When ordered BiOCl<sub>0.75</sub>Br<sub>0.25</sub> (space group Amm2, orthorhombic) (+3% (001) biaxial strain) is calculated with SevenNet-0+D3(BJ) (machine-learned potential), the cell volume per atom is 19 Å³/atom.

When TaMoCo<sub>6</sub> (space group P4/mmm, tetragonal) is calculated with PET-OMat-S (machine-learned potential) (remark: without LO-TO splitting), the highest-frequency Γ mode without LO–TO splitting is 269 cm^-1.

We ran revPBE on Li2NbSbO6 (space group R3) (remark: doubtful: it includes the strain energy of another functional's geometry) and found that its ΔH<sub>f</sub> is -2.0 eV atom⁻¹.

When Ca<sub>3</sub>Zr<sub>3</sub>Sn<sub>2</sub>C<sub>2</sub> (space group P-4m2, tetragonal) (+0.5% (100) biaxial strain) is calculated with DFT-PBEsol, the cell volume per atom is 21 Å³/atom.

We ran DFT (LDA) on Pt<sub>2</sub>CuAl (space group P4/mmm, tetragonal) (+3.6% uniaxial strain parallel to [001]) (remark: doubtful) and found that its mean Fermi speed is 5.496 10⁵ m/s.

We ran SevenNet-0+D3(BJ) (machine-learned potential) on CdZn<sub>5</sub>Te<sub>6</sub> (space group Amm2, orthorhombic) (remark: doubtful: it relaxed to a cell whose proportions differ from the given one's by over 8%) and found that its softest optical mode frequency at q = 0 (negative if unstable) is -51.01 cm^-1.

When ZrVH<sub>4</sub> (space group R-3m, rhombohedral) is calculated with DFT-PBEsol, the magnetic moment is 0.0 μB per atom.

We ran DFT-PBE on ordered Ta<sub>0.5</sub>Nb<sub>0.5</sub>Ru (space group I4/mmm, tetragonal) (at 7.5 gigapascals) and found that its unit-cell edge length a is 4.287 angstrom, its unit-cell edge length c is 6.756 angstrom, its theoretical density is 12.73 g/cm3, its average nearest-neighbor distance ⟨d<sub>NN</sub>⟩ is 2.729 angstrom, its shortest Nb nearest-neighbour distance is 2.729 angstrom and its maximum first-shell bond length around niobium is 3.378 angstrom.